Simulation summary

Sn<sub>2</sub>Ge<sub>2</sub>Se<sub>2</sub>TeS (Pm)
functional: HSEsol
calculated band gap: 0.87 eV

TaNbN<sub>2</sub> (P-6m2)
functional: DFT (LDA)
density of states within about 0.2 eV of the Fermi level: 0.199 states/eV per atom
mean Fermi velocity: 4.308 10⁵ m/s

InAlAsSb (Pmm2), neutral Sb vacancy, 32-atom cell, from the pure elements
functional: PBE+D3(BJ)
remark: doubtful: it includes the strain energy of another functional's geometry
defect formation energy: 2.57 eV

ScAlGa (Imma)
functional: PET-OMAD-S (machine-learned potential)
bulk modulus: 85 GPa